Calculated properties

B at the Σ3 STGB (boundary plane (111), tilt axis [1-10]) in bcc W, 1.44 solutes per nm² of boundary / GGA-PBEsol (remark: the same calculation in r2SCAN missed its lab check) / segregation energy from its most stable site in bulk W (negative if bound) (most stable site) -3.51 eV